Simulation summary

Calculations on Sb on Te's site in In2TeSe4 (I4/m) (in the growth that favours it most) with r²SCAN+rVV10 with HSE06 band edges yield a formation energy with Fermi level in mid gap of 0.96 eV.

With r²SCAN+rVV10 with HSE06 band edges, we obtain for hydrogen at an interstitial site in ZnTe (zinc telluride) (in the growth that favours it most) a formation energy with Fermi level in mid gap of 2.14 eV.

Calculations on nitrogen incorporated on the sulfur sublattice in 2H-tungsten disulphide (in the growth that favours it most) with r²SCAN+rVV10 with HSE06 band edges yield a formation energy with Fermi level in mid gap of 0.90 eV.

With r²SCAN with HSE06 band edges, we obtain for interstitial Ca in orthorhombic Ca2Si (Pnma) (in the growth that favours it most) (remark: further charges may be stable) a formation energy with Fermi level in mid gap of 2.17 eV.

With r²SCAN with HSE06 band edges, we obtain for Sb on Se's site in BiCoSe (P213) (in the growth that favours it most) a formation energy with Fermi level in mid gap of 0.74 eV.

Calculations on carbon incorporated on the phosphorus sublattice in RuP3 (P-1) (site 2i at 0.16 0.78 0.34, in the growth that favours it most) with r²SCAN with HSE06 band edges yield a formation energy with Fermi level in mid gap of 1.86 eV.

Calculations on Al on Be's site in HgBeTe2 (I-42d) (in the growth that favours it most) with r²SCAN+rVV10 with HSE06 band edges yield a formation energy with Fermi level in mid gap of 0.46 eV.

Calculations on a sulfur self-interstitial in CsLiHgS2 (Cmme) (in the growth that favours it most) with r²SCAN+rVV10 with HSE06 band edges yield a formation energy with Fermi level in mid gap of 0.97 eV.

Calculations on lithium incorporated on the magnesium sublattice in tetragonal magnesium orthotitanate (site 4c at 0.25 0.25 0.38, in the growth that favours it most) with r²SCAN with HSE06 band edges yield a formation energy with Fermi level in mid gap of 0.47 eV.

Calculations on an indium monovacancy in In4As3P (Pmm2) (site 1a at 0 0 0, in the growth that favours it most) with r²SCAN+rVV10 with HSE06 band edges (remark: further charges may be stable) yield a formation energy with Fermi level in mid gap of 2.64 eV.

With r²SCAN with HSE06 band edges, we obtain for indium incorporated on the cadmium sublattice in Na14Cd2O9 (P-3) (in the growth that favours it most) a formation energy with Fermi level in mid gap of -0.53 eV.

Calculations on O vacancy in Zr3O3N2 (Cmcm) (site 8f at 0 0.04 0.12, in the growth that favours it most) with r²SCAN with HSE06 band edges (remark: further charges may be stable) yield a formation energy with Fermi level in mid gap of 1.26 eV.

Calculations on a zinc self-interstitial in rutile-type zinc difluoride (in the growth that favours it most) with r²SCAN with HSE06 band edges yield a formation energy with Fermi level in mid gap of -0.45 eV.

Calculations on Se vacancy in As2Se2S (C2/m) (site 4i at 0.48 0 0.72, in the growth that favours it most) with r²SCAN+rVV10 with HSE06 band edges (remark: further charges may be stable) yield a formation energy with Fermi level in mid gap of 1.07 eV.

Calculations on lanthanum incorporated on the calcium sublattice in Ca2Ge3O8 (C2/m) (in the growth that favours it most) with r²SCAN with HSE06 band edges yield a formation energy with Fermi level in mid gap of -0.20 eV.

With r²SCAN with HSE06 band edges, we obtain for chlorine incorporated on the oxygen sublattice in CaO2 (calcium peroxide) (C2/c) (in equilibrium with the phases into which the crystal would decompose) a formation energy with Fermi level in mid gap of 2.15 eV.

With r²SCAN+rVV10 with HSE06 band edges, we obtain for magnesium incorporated on the yttrium sublattice in BaYCuTe2Se (Cmcm) (in the growth that favours it most) a formation energy with Fermi level in mid gap of 0.45 eV.

With r²SCAN+rVV10 with HSE06 band edges, we obtain for tellurium on the indium site in BiInTe2 (R3m) (in the growth that favours it most) (remark: further charges may be stable; The perfect crystal gains by a distortion that a defect or a carrier set off in another calculation, so it is probably unstable at 0 K, and these numbers are for the undistorted form) a formation energy with Fermi level in mid gap of 0.87 eV.

With r²SCAN with HSE06 band edges, we obtain for an oxygen monovacancy in La4Bi2O9 (P1) (site 1a at 0.17 0.6 0.58, in the growth that favours it most) a formation energy with Fermi level in mid gap of 0.77 eV.

With r²SCAN+rVV10 with HSE06 band edges, we obtain for selenium incorporated on the sulfur sublattice in InSbS (C2/m) (in the growth that favours it most) a formation energy with Fermi level in mid gap of -0.08 eV.

Calculations on a sulfur monovacancy in SnGeS3 (P2_1/c) (site 4e at 0.05 0.68 0.92, in the growth that favours it most) with r²SCAN+rVV10 with HSE06 band edges (remark: further charges may be stable) yield a formation energy with Fermi level in mid gap of 0.64 eV.

Calculations on carbon incorporated on the antimony sublattice in InAl3Sb4 (P-43m) (in the growth that favours it most) with r²SCAN+rVV10 with HSE06 band edges yield a formation energy with Fermi level in mid gap of 1.76 eV.

Calculations on Be on Ga's site in wurtzite GaN (P63mc) (in the growth that favours it most) with r²SCAN with HSE06 band edges yield a formation energy with Fermi level in mid gap of 1.32 eV.

With r²SCAN with HSE06 band edges, we obtain for O vacancy in ScTaO4 (Pnc2) (site 4c at 0.19 0.21 0.29, in the growth that favours it most) (remark: further charges may be stable) a formation energy with Fermi level in mid gap of -0.33 eV.